DFT results

When tantalum at an interstitial site in corundum (Al2O3) (charge 0, spin 1/2, about C1 symmetry, nucleus: O with 3 Al at 1.81 to 1.93 Å and 1 Ta at 2.18 Å, 2.18 Å from the atom with the most spin) is calculated with DD-PBE0 on HSE06 geometries (remark: the sign means little, as η is near 1), the quadrupole coupling eQVzz/h of ¹⁷O is -1.40 MHz.